{"formula": "reaction Ni(tmeda)Cl2* → Ni(tmeda)Cl* + Cl* on Al/Ni-terminated NiAl(110) precovered with 21.9 Ni per nm²", "case": "1.64 nm² cell, tmeda: tetramethylethylenediamine", "xc": "harmonic transition-state theory on rev-vdW-DF2", "remark": "this method missed its lab check on clean surfaces' barriers; the program warned about an electronic state; an adsorbed state may be short-lived; may be too fast, as any rise to the separated fragments isn't counted; further bonds break past the saddle", "log10(k_f/s⁻¹) at 200 °C": 12.3, "log10(k_f/s⁻¹) at 300 °C": 12.4, "log10(k_f/s⁻¹) at 400 °C": 12.4}
{"formula": "the reaction CH3CH2I* → CH2CH2I* + H* on Ru(0001) precovered with 11.8 F per nm²", "case": "1.02 nm² cell", "xc": "harmonic transition-state theory on optB88-vdW//rev-vdW-DF2", "remark": "the same calculation in rev-vdW-DF2 missed its lab check on clean surfaces' barriers; the barrier may be far too high, as the path may not begin at the reactant's lowest pose", "log10(k_f/s⁻¹) at 200 °C": -7.7, "log10(k_f/s⁻¹) at 300 °C": -4.3, "log10(k_f/s⁻¹) at 400 °C": -1.9, "log10 k_b (s⁻¹ per site, unit coverages) at 300 °C": 12.3, "log10(reaction probability per collision from the gas) at 300 °C, site blocking by the layer ignored": -8.9}
{"formula": "the reaction COH* → CO* + H* on Al/Cu-terminated θ-CuAl2(101)", "xc": "harmonic transition-state theory on RPBE//rev-vdW-DF2", "log10(k_f/s⁻¹) at 200 °C": 8.7, "log10(k_f/s⁻¹) at 300 °C": 9.5, "log10(k_f/s⁻¹) at 400 °C": 10.1, "log10 k_b (s⁻¹ per site, unit coverages) at 300 °C": 0.8}
{"formula": "surface reaction SiCl3F_ads → SiCl3_ads + F_ads on NiSi(010) terminated by both Ni and Si atoms (axis convention b < a < c)", "xc": "harmonic transition-state theory on RPBE//rev-vdW-DF2", "remark": "only an estimate, as no saddle converged; the reactant is unbound in this method, so this means little", "log10(k_f/s⁻¹) at 200 °C": 4.4, "log10(k_f/s⁻¹) at 300 °C": 5.7, "log10(k_f/s⁻¹) at 400 °C": 6.7}
{"formula": "the reaction cyclo[C(CH2CH3)CH2CH2CH2CH2]* → cyclo[C(CH2CH3)CH2CH2CH2CH]* + H* on Co/Si-terminated CoSi2(110)", "xc": "harmonic transition-state theory on rev-vdW-DF2", "remark": "this method missed its lab check on barriers", "log10(k_f/s⁻¹) at 200 °C": 7.6, "log10(k_f/s⁻¹) at 300 °C": 8.6, "log10(k_f/s⁻¹) at 400 °C": 9.3, "log10 k_b (s⁻¹ per site, unit coverages) at 300 °C": 6.6}
{"formula": "Mo(cyclo-C(CH2CH2)CHCHCHCH)* → Mo* + cyclo-C(CH2CH2)CHCHCHCH* on Mo(110)", "xc": "harmonic transition-state theory on RPBE//rev-vdW-DF2", "remark": "an adsorbate's ring lies on the surface, and has nearly left its metal; the barrier may be far too high, as the path may not begin at the reactant's lowest pose", "log10(k_f/s⁻¹) at 200 °C": 7.6, "log10(k_f/s⁻¹) at 300 °C": 8.5, "log10(k_f/s⁻¹) at 400 °C": 9.1}
{"formula": "decomposition of CHC* into C2* and H* over the Mo/Si-terminated (110) facet of MoSi2 in its tetragonal phase", "xc": "harmonic transition-state theory on rev-vdW-DF2", "remark": "this method missed its lab check on barriers", "log10(k_f/s⁻¹) at 200 °C": 3.7, "log10(k_f/s⁻¹) at 300 °C": 5.4, "log10(k_f/s⁻¹) at 400 °C": 6.7, "log10 k_b (s⁻¹ per site, unit coverages) at 300 °C": 6.0}
{"formula": "splitting of chemisorbed CH2CH2NCH2 into adsorbed CH2CHNCH2 and a hydrogen adatom on Al-terminated Ni2Al3(10-11)", "xc": "harmonic transition-state theory on RPBE//rev-vdW-DF2", "log10(k_f/s⁻¹) at 200 °C": 10.1, "log10(k_f/s⁻¹) at 300 °C": 10.6, "log10(k_f/s⁻¹) at 400 °C": 10.9, "log10 k_b (s⁻¹ per site, unit coverages) at 300 °C": 5.9}
{"formula": "reaction TiCpCl2* → TiCl2* + (Cp)* on Si/Ti-terminated Ti5Si3(0001)", "xc": "harmonic transition-state theory on RPBE//rev-vdW-DF2", "remark": "the program warned about an electronic state; an adsorbate's ring lies on the surface, and has nearly left its metal", "log10(k_f/s⁻¹) at 200 °C": 5.1, "log10(k_f/s⁻¹) at 300 °C": 6.4, "log10(k_f/s⁻¹) at 400 °C": 7.4}
{"formula": "the reaction Zr(N(CH3)2)3(Cp)* → Zr(cyclo[CCHCHCHCH])(N(CH3)2)3* + H* on Al-terminated D023-ZrAl3(110)", "xc": "harmonic transition-state theory on RPBE//rev-vdW-DF2", "remark": "the reactant is unbound in this method, so this means little", "log10(k_f/s⁻¹) at 200 °C": 6.5, "log10(k_f/s⁻¹) at 300 °C": 7.8, "log10(k_f/s⁻¹) at 400 °C": 8.7}
{"formula": "reaction SiH3CH3* → SiH2CH3* + H* on Si-terminated IrSi(011) (axes b < a < c) precovered with 4.4 PF3 per nm²", "case": "1.57 nm² surface supercell", "xc": "harmonic transition-state theory on r2SCAN+rVV10//rev-vdW-DF2", "remark": "the same calculation in rev-vdW-DF2 missed its lab check on clean surfaces' barriers", "log10(k_f/s⁻¹) at 200 °C": 10.1, "log10(k_f/s⁻¹) at 300 °C": 10.2, "log10(k_f/s⁻¹) at 400 °C": 10.2, "log10 k_b (s⁻¹ per site, unit coverages) at 300 °C": 3.9}
{"formula": "reaction Ti(CH2)(CH3)Cp2* → Ti(CH3)Cp2* + CH2* on N/Ti-terminated TiN(100)", "xc": "harmonic transition-state theory on rev-vdW-DF2", "remark": "this method missed its lab check on barriers; the barrier may be too low, as DFT didn't follow the whole path", "log10(k_f/s⁻¹) at 200 °C": 0.1, "log10(k_f/s⁻¹) at 300 °C": 2.5, "log10(k_f/s⁻¹) at 400 °C": 4.2, "log10 k_b (s⁻¹ per site, unit coverages) at 300 °C": 3.3}
{"formula": "reaction Rh(cod)(Cp)* → Rh(cyclo[CH2CH2CHCHCH2CHCHCH])(Cp)* + H* on Rh(211) precovered with 11.2 H per nm²", "case": "1.78 nm² cell, cod: 1,5-cyclooctadiene", "xc": "harmonic transition-state theory on RPBE//rev-vdW-DF2", "remark": "an adsorbate's ring lies on the surface, and has nearly left its metal; the barrier may be too high, as the path starts above the reactants' lowest state; may be too fast, as any rise to the separated fragments isn't counted; the reactant is unbound in this method, so this means little", "log10(k_f/s⁻¹) at 200 °C": -0.8, "log10(k_f/s⁻¹) at 300 °C": 1.5, "log10(k_f/s⁻¹) at 400 °C": 3.1}
{"formula": "RuO(OH)(ads) → RuO2(ads) + H(ads) on RuAl(110) with mixed Al/Ru termination", "xc": "harmonic transition-state theory on optB88-vdW//rev-vdW-DF2", "remark": "the same calculation in rev-vdW-DF2 missed its lab check on barriers", "log10(k_f/s⁻¹) at 200 °C": 4.4, "log10(k_f/s⁻¹) at 300 °C": 6.0, "log10(k_f/s⁻¹) at 400 °C": 7.1, "log10 k_b (s⁻¹ per site, unit coverages) at 300 °C": 3.9}
{"formula": "SiClCH3* → CH3* + SiCl* on HfSi(210) (Si-term., b < c < a)", "xc": "harmonic transition-state theory on optB88-vdW//rev-vdW-DF2", "remark": "the same calculation in rev-vdW-DF2 missed its lab check on barriers", "log10(k_f/s⁻¹) at 200 °C": 1.2, "log10(k_f/s⁻¹) at 300 °C": 3.3, "log10(k_f/s⁻¹) at 400 °C": 4.9, "log10 k_b (s⁻¹ per site, unit coverages) at 300 °C": 10.7}
{"formula": "reaction CoCp(CO)2* → Co(cyclo[CCHCHCHCH])(CO)2* + H* on Co/Si-terminated CoSi(100) precovered with 20.5 Co per nm²", "case": "1.56 nm² surface supercell", "xc": "harmonic transition-state theory on rev-vdW-DF2", "remark": "this method missed its lab check on clean surfaces' barriers; a pose with a barely broken bond is lower; an adsorbate's ring lies on the surface, and has nearly left its metal; an adsorbed state may be short-lived; it may split as it lands; may be too fast, as any rise to the separated fragments isn't counted", "log10(k_f/s⁻¹) at 200 °C": 8.0, "log10(k_f/s⁻¹) at 300 °C": 8.7, "log10(k_f/s⁻¹) at 400 °C": 9.3}